DFT results

## Cu3MoAs2 (P-4m2)
HSE06 results
volume: 14.8 Å³ per atom

## AcO6ScSe (#149)
optB88-vdW results
volume: 14.0 Å³ per atom

## Pd3Si8Ti (#221), same cell size and shape as NiPd3Si8
MS-B86bl results
density of states within about 0.4 eV of the Fermi level: 0.365 states/eV per atom

## AgGeRhS4 (#74)
TASK results
theoretical band gap: 1.25 eV

## AuLuSSrTe2 (#63)
PBEsol results
remark: doubtful
mean electronic relative permittivity: 10.40
long-wavelength refractive index (mean over directions): 3.225

## Au2BrI (#113), under uniaxial strain of +1% in the [110] direction
rVV10 results
volume: 30.5 Å³ per atom

## Pb5SrTe6 (#12)
TASK results
theoretical band gap: 2.06 eV

## AuGaTe2 (#122), same cell size and shape as AgGaTe2
PET-MAD-S 1.6 (machine-learned potential) results
remark: without LO-TO splitting
highest zone-center phonon: 189 cm⁻¹